Simulation summary

At the harmonic transition-state theory on rev-vdW-DF2 level, the reaction RuCl2(CO)2* → RuCl(CO)2* + Cl* on Ru(0001) (remark: this method missed its lab check on barriers) shows a decadic logarithm of the forward rate coefficient in s⁻¹ at 200 °C of 11.5, a decadic logarithm of the forward rate coefficient in s⁻¹ at 300 °C of 11.7, a decadic logarithm of the forward rate coefficient in s⁻¹ at 400 °C of 11.9 and a log10 of the reverse reaction rate per site in s⁻¹ at unit coverages and 300 °C of 11.5.
According to ωB97M(2)//PBE0-D3(BJ), the gas-phase reaction Co(tmeda)Cl2 → CoCl2 + tmeda (tmeda: tetramethylethylenediamine) (remark: not checked against measurements) has an enthalpy of reaction at 298 K of 226.2 kJ mol⁻¹.